Simulation summary

Mn2NH in R-3m
functional: r2SCAN
cell volume per atom: 8.7 A^3/atom

VW in Pm3̄m, No. 221
functional: r2SCAN
cell volume per atom: 14.4 A^3/atom

Mg₄B₆O₁₂S in I4̄3m, No. 217
functional: r2SCAN
cell volume per atom: 9.8 A^3/atom

TiMo₇ in P4/mmm, No. 123
functional: r2SCAN
cell volume per atom: 15.6 A^3/atom